Computed values

monoclinic Ga2InZn3 (C2/m) by DFT (r2SCAN) -> permittivity at 633 nm (ε1) -38, permittivity at 633 nm (ε2) 32
PdGaO2 (R-3m) by DFT (r2SCAN) -> permittivity at 633 nm (ε1) 2.4, permittivity at 633 nm (ε2) 3.7
tetragonal SnGa3Ba (I4mm) by DFT (r2SCAN) -> permittivity at 633 nm (ε1) 2.5, permittivity at 633 nm (ε2) 28
tetragonal Au2CaSi2 (I4/mmm) by DFT (r2SCAN) -> permittivity at 633 nm (ε1) 1.8, permittivity at 633 nm (ε2) 9.5